First-principles data

DD-RSH-CAM gives a Cd-for-Al substitution (Cd_Al) in ordered Ga₀.₈₇₅Al₀.₁₂₅As (space group F-43m) (an ordered alloy) a distance from the Cd atom to its nearest neighbour, As (charge 0) of 2.57 Å, a displacement of the Cd atom from the lattice site (charge 0) of 0.01 Å, a distance from the Cd atom to its nearest neighbour, As (charge -1) of 2.58 Å and a displacement of the Cd atom from the lattice site (charge -1) of 0.02 Å.
r2SCAN-D4/SMD//B3LYP-D4 gives Si-Si oxidation in the SiH₂(SiH₃)-SiH₃ silicon cluster model by H₂O₂(aq) (6 further explicit waters, etchant at 1 mol/L, multistep oxidation) (remark: this method missed its lab check) a Gibbs energy of the reactant complex relative to the separated reactants (25 °C) of 28.8 kJ/mol, a Gibbs energy of the first transition state relative to the separated reactants (Si-O forms, 25 °C) of 78.3 kJ/mol, a Gibbs energy of the intermediate relative to the separated reactants (with the bond whole, 25 °C) of 76.3 kJ/mol, a Gibbs energy of the second transition state relative to the separated reactants (Si-O forms, Si-Si breaks, O-O breaks and H transfer, 25 °C) of 72.2 kJ/mol and a Gibbs energy of the product complex relative to the separated reactants (25 °C) of -447.2 kJ/mol.
r2SCAN+rVV10//rev-vdW-DF2 predicts that the reaction HCHO* → CH₂* + O* on Ru(0001) precovered with 1.3 DMPD per nm² (1.59 nm² cell, dmpd: 2,4-dimethylpentadienyl) (remark: the same calculation in rev-vdW-DF2 missed its lab check on clean surfaces' barriers) has an activation barrier from the adsorbed reactant of 1.13 eV and a reverse activation barrier from the separately adsorbed products of 2.29 eV.
ωB97M-V//ωB97X-D3(BJ) predicts that gas-phase silyl group transfer between SiF₄ and SiH₂Cl₂ producing SiHCl₂SiF₃ and HF (remark: not checked against measurements) has an activation enthalpy at 298 K (from separated reactants, singlet path) of 303.8 kJ/mol.